Compound & Space group & Method & Hole conductivity effective mass (directional harmonic mean) [m_0] & Hill-averaged shear modulus GH [GPa] & VRH Young's modulus [GPa] & Maximum zone-centre vibrational frequency of the computational cell [cm-1] & νH \\
\hline
Sb2SeSTe & P2/m & LDA & 0.171 & 28.97 & 72.01 & 232.9 & 0.243 \\